Simulation summary

Sr2SiS4 [Ama2, #40] by r²SCAN+rVV10 → nearest-neighbour Si–S distance 2.13 angstrom, nearest-neighbour Sr–S distance 2.83 angstrom
SrYRh2 [P4/mmm, #123] by r2SCAN → nearest-neighbour Y–Rh distance 2.90 angstrom, nearest-neighbour Sr–Rh distance 3.18 angstrom
Gd4C2Cl3 [Pnma, #62] by r2SCAN → nearest-neighbour Gd–C distance 2.42 angstrom, nearest-neighbour Gd–Cl distance 2.68 angstrom
K2PaNp2S6 [C2/m] by r²SCAN+rVV10 → nearest-neighbour Pa–S distance 2.73 angstrom, nearest-neighbour Np–S distance 2.80 angstrom, nearest-neighbour K–S distance 3.21 angstrom
RbPO3 [P21/c, #14] by r2SCAN → nearest-neighbour P–O distance 1.49 angstrom, nearest-neighbour Rb–O distance 2.90 angstrom
La4Ir6O19 [I23, #197] by r2SCAN → nearest-neighbour Ir–O distance 1.95 angstrom, nearest-neighbour La–O distance 2.48 angstrom
LaYSb [P4/nmm] by r²SCAN+rVV10 → Y–Y nearest-neighbor distance 3.24 angstrom, nearest-neighbour Y–Sb distance 3.26 angstrom, nearest-neighbour La–Sb distance 3.35 angstrom
Mg5AuIn2 [Pbam, #55] by r2SCAN → nearest-neighbour Mg–Au distance 2.80 angstrom, nearest-neighbour Mg–In distance 2.98 angstrom